- Dy2BiO2 (I4/mmm): EV93 density of states within about 0.2 eV of the Fermi energy 2.043 states/eV per atom, spin polarisation in the vicinity of the Fermi level -94.30 %, highest spin moment of any atom 4.717 μB
- Li<sub>2</sub>IrBr<sub>2</sub>Cl<sub>4</sub> (P-1, #2), +1% biaxial strain in the (001) plane: r²SCAN+D3(BJ) density of states within about 0.2 eV of the Fermi energy 0.765 states/eV per atom, elastic strain energy 0.685 meV/atom, mean in-plane stress (negative in compression) 0.622 GPa
- La<sub>2</sub>Sb (I4/mmm, #139), +3.6% biaxial strain in the (001) plane: PBEsol+SOC density of states within about 0.2 eV of the Fermi energy 1.486 states/eV per atom
- WCr4Al (F-43m): revTPSS density of states within about 0.2 eV of the Fermi energy 0.564 states/eV per atom